Computed values

With MACE-MPA-0+D3(BJ) (machine-learned potential), we obtain for tetradymite-type Bi2Te2Se (R-3m, #166) (-1.5% strain applied along the [1-100] axis) an energy relative to the unstrained structure of 0.946 meV per atom and a tension-positive uniaxial stress of -0.634 GPa.
Calculations on AuGaO2 (P63/mmc, #194) with r²SCAN yield an average volume per atom of 12.1 Å^3/atom.
With PET-OMat-S (machine-learned potential), we obtain for Ni4Au3 (I4/mmm) an average volume per atom of 13.8 Å^3/atom.
Calculations on Ti5NbC2 (Pm, #6) with AM05 (remark: doubtful: it includes the strain energy of another functional's geometry) yield a formation energy from the elements of -0.44 eV atom⁻¹.